{"compound": "ScI3", "space_group": "No. 176", "system": "P63 before optimization", "method": "rVV10", "structural energy difference relative to the P63/m form [meV atom⁻¹]": 0.00}